First-principles data

r²SCAN gives SrCo2Ge2O7 (Pmn21) a net magnetic moment of 0.0 μB/atom.

PET-MAD-S 1.6+D3(BJ) (machine-learned potential) gives Zr3Si3N8 (R-3m) a bulk modulus of 237 GPa.